DFT results

Formula; Space group; Method; Cell volume per atom [Å3/atom]
ZrAgBi; P4/nmm; rev-vdW-DF2; 23.4
Ca3Y2Te3Se2; R3m; r2SCAN+rVV10; 28.2
Co₂Si₃P; P4̄m2; r2SCAN; 12.4
CsAu₃; P6̄2m; rev-vdW-DF2; 31.9